Computed values

zinc-blende InP (F-43m), H_i–Mg_In, lowest-energy structure taken separately for each charge / HSE06 (remark: it may have changed its form) / change in formation energy at -2% biaxial strain in the (001) plane in the most favourable orientation (charge 0): 38 meV